Simulation summary

| Compound | Symmetry | Method | Result |
|---|---|---|---|
| Pt₄GaSn | P4/mmm, No. 123 | DFT-r2SCAN | Sn 5s electron count per atom (filled states) 1.4; tin 5s band centre (filled states only, Fermi level at zero) -8.15 eV; Sn 5p electron count per atom (filled states) 2.5; tin 5p band centre (filled states only, Fermi level at zero) -4.27 eV |
| Hf₂MoC₃ | P3̄m1, No. 164 | DFT-r2SCAN | elastic tensor component C11 547 GPa; elastic tensor component C12 142 GPa; elastic tensor component C13 150 GPa; elastic tensor component C33 545 GPa; elastic tensor component C44 221 GPa; elastic tensor component C14 23.6 GPa |
| MgMnTaO₆ | P4₂nm, No. 102 | r2SCAN+U | g(E_F) 0.33 per eV per atom |
| Sr₃Pd₂Ga | Pnma, No. 62 | DFT-r2SCAN | mean Sr Bader volume 23.2 Å3; mean Pd Bader volume 40.4 Å3; mean Ga Bader volume 26.4 Å3 |